{"compound": "Ta₅N₆", "space_group": "P6₃/mcm, no. 193", "system": "dilute Ru impurity", "method": "DFT (r2SCAN)", "solution enthalpy ΔH_sol of ruthenium [eV]": 0.72, "dissolution energy of ruthenium at saturation [eV]": 0.72, "Ru impurity relaxation volume Ω_rel [Å^3]": -0.7}